Simulation summary

Crystal  Symmetry  System  Functional  Largest local d moment surviving at long times in the paramagnet [μB]  Largest instantaneous d-shell moment m_inst [μB]
monoclinic CuFe4NiO8  C2/m  Mn-for-Fe substitution (4-fold site), 12.5% Mn  PBEsol+DMFT  4.690  4.721